Computed values

| crystal | space group | system | method | remark | result |
|---|---|---|---|---|---|
| Pd(1 1 1) | - | t_film = 6.8 Å | optB88-vdW | - | density of states within about 0.2 eV of the Fermi energy 2.529 states/eV per atom |
| InBP₂(112̄0) | R3m | t_film = 5.5 Å | DFT-PBE | - | valence band maximum below the vacuum level 4.21 eV |
| NiPtCoFe | P4/mmm | neutral nickel antisite on the platinum site, 32 atoms/cell | DFT-r2SCAN | - | density of states within about 0.4 eV of the Fermi energy 0.657 states/eV per atom; spin polarisation of the electronic states near the Fermi level -52.14 %; total magnetic moment per cell 47.53 μ_B; maximum spin magnetic moment on a single atom 3.195 μ_B |
| Pt2Mo-type Ni₂V(0 1 0) | - | t_film = 8.8 Å | DFT-r2SCAN | - | workfunction 4.53 eV |
| Al₄P₃As(112̄0) | R3m | t_film = 7.9 Å | DFT-HSE06 | - | calculated direct band gap 2.280 eV |
| TiSi2 | - | (001) film, about 7 Å thick | DFT-PBEsol | - | workfunction 4.49 eV |
| BaSbCl | Cc | (010) surface, 5.3 Å film | DFT-PBE | doubtful: the cells may differ in a second way, such as a distortion that only some of them made, so their differences needn't come from the stated change | mean nearest-neighbor separation 2.959 angstrom; film thickness t from the outermost nuclear positions 7.065 angstrom; smallest interatomic separation 2.926 angstrom |
| orthorhombic SnSe | Pnma | 2D sheet, 1 ML | rev-vdW-DF2 | - | mean nearest-neighbor separation 2.723 angstrom; geometric thickness (center to center of the outermost atoms) 2.803 angstrom; lattice parameter a 4.264 angstrom; unit cell dimension b 4.354 angstrom |